First-principles data

At the CCSD(T)//ωB97X-D3(BJ) level, the gas-phase dissociative ionization e⁻ + MoCpMe → MoCp⁺ + CH3 + 2 e⁻ (remark: not checked against measurements; some of this molecule's thresholds have a large triples correction) shows a reaction threshold energy from thermochemistry at 0 K of 8.92 eV. At the PBE0-D3(BJ)//ωB97X-D3(BJ) level, the gas-phase dissociative electron attachment e⁻ + SiF2Cl → SiFCl + F⁻ (remark: not checked against measurements) shows a reaction threshold energy from thermochemistry at 0 K of 1.37 eV. According to r2SCAN-D4//ωB97X-D3(BJ), the gas-phase dissociative electron attachment e⁻ + SnF(OH) → Sn(OH)⁻ + F (remark: not checked against measurements) has a reaction threshold energy from thermochemistry at 0 K of 4.37 eV. At the B2GP-PLYP-D3(BJ)//ωB97X-D3(BJ) level, the IrCl(PF₃)⁺ + PF₃ + 2e⁻ channel in electron ionization of gas-phase IrCl(PF₃)₂ (remark: not checked against measurements) shows a reaction threshold energy from thermochemistry at 0 K of 11.70 eV. According to PBE0-D3(BJ)//ωB97X-D3(BJ), the gas-phase dissociative electron attachment e⁻ + Sb(OEt) → Sb + OEt⁻ (remark: not checked against measurements) has a reaction threshold energy from thermochemistry at 0 K of 0.91 eV. According to ωB97M-V//ωB97X-D3(BJ), the gas-phase dissociative electron attachment e⁻ + PH(NHMe)2 → PH(NHMe)⁻ + NHMe (remark: not checked against measurements) has a reaction threshold energy from thermochemistry at 0 K of 2.51 eV. According to B2GP-PLYP-D3(BJ)//ωB97X-D3(BJ), the O₂CH⁻ + Sn DEA channel of gaseous Sn(O₂CH) (remark: not checked against measurements; an atom's spin-orbit lowering may be too small) has a reaction threshold energy from thermochemistry at 0 K of 0.66 eV. At the ωB97M-V//ωB97X-D3(BJ) level, the formation of the TeO⁺/Cl⁻ ion pair in electron collisions with free TeOCl molecules (remark: not checked against measurements) shows a reaction threshold energy from thermochemistry at 0 K of 8.30 eV.